Computed values

GFN1-xTB (tight binding) predicts that TaWMo2S8 in P3m1 (remark: doubtful: it relaxed to a cell whose proportions differ from the given one's by over 8%) has a bulk modulus B0 of 58 GPa. RPBE gives a (100)-oriented surface of FeNiB₂ in Pmn2₁ (t_film = 7.7 Å) (remark: doubtful) a DOS within ~0.2 eV of EF of 0.464 states/eV per atom.